formula, symmetry, system, theory, remark, result, expt.
hexagonal diamond Sn, P63/mmc, -, PBEsol+SOC, doubtful, density of states within about 0.2 eV of the Fermi level 0.063 states/eV per atom, -
LaMo₂B₂, I4/mmm, -, DFT (PBEsol), -, lowest optical phonon at the zone centre (negative if imaginary) 127.1 cm⁻¹, -
ordered LiBr₀.₅Cl₀.₅, P4/mmm, -, PBE0@PBE, -, theoretical band gap 7.69 eV, -
CaF₂ (calcium fluoride), Fm-3m, -, DFT (PBEsol), -, bulk modulus 87 GPa, "bulk modulus 81 GPa (fluorite, isothermal, zero pressure)"
InAl₂SbAs₂, I-4m2, -, DFT (PBE), -, hole mass (harmonic mean over directions) 0.114 m_e; shear modulus (Hill average) 31.00 GPa; Young's modulus (Hill average) 78.17 GPa; elastic constant C11 102.0 GPa; elastic constant C12 21.46 GPa, -
GaCu, P3m1, -, r2SCAN meta-GGA, -, energy of formation 0.09 eV per atom, -
zinc-blende BP, F-43m, at 12 GPa, GLLB-SC, -, hole mass (harmonic mean over directions) 0.291 m_e, -
ordered In₀.₅Al₀.₅P₀.₅Sb₀.₅, P3m1, -, PET-OMAD-S (machine-learned potential), -, bulk modulus 56 GPa, -